Computed values

* La₂CoGa₁₀ (#139): MACE-MPA-0 (machine-learned potential) volume 19.5 Å³ per atom
* Sc₄RhCo₂Hg (#166), -2.4% (0001) biaxial strain: hybrid DFT (HSE06) magnetic moment 0.32 μB per atom
* Co₂Pt₂Ni₃ (#166): PET-OMat-S (machine-learned potential) shear modulus (Hill average) 96.61 GPa, Young's modulus (Hill average) 251.1 GPa, elastic constant C11 373.0 GPa, elastic constant C12 151.6 GPa, elastic constant C13 117.2 GPa, elastic constant C33 363.2 GPa
* Ti₅C₂N₃ (#71), biaxially strained by +3% in the (001) plane, cell otherwise fixed: PBEsol+DMFT largest lasting moment of a d shell in the paramagnet 0.123 μB, largest instantaneous moment of a d shell 1.468 μB, mass enhancement of the quasiparticles 1.162